Computed values

isolated neutral Be–Ir diatomic system, lowest electronic state found, positive if the Ir end is positive / scalar-relativistic r2SCAN / net electric dipole at a pair distance of 0.15 Å: -0.60 D / net electric dipole at a pair distance of 0.2 Å: -0.71 D / net electric dipole at a pair distance of 0.25 Å: -0.90 D / net electric dipole at a pair distance of 0.3 Å: -1.12 D / net electric dipole at a pair distance of 0.35 Å: -1.25 D / net electric dipole at a pair distance of 0.4 Å: -1.22 D
reaction Ru(Me-amd)(CO)* → Ru(CO)* + Me-amd* on Ru(10-11), Me-amd: N,N'-dimethylacetamidinate / optB88-vdW//rev-vdW-DF2 (remark: the same calculation in rev-vdW-DF2 missed its lab check; close to its periodic image, so may depend on the cell's size) / forward barrier E_a,fwd, referenced to the adsorbed reactant: 0.38 eV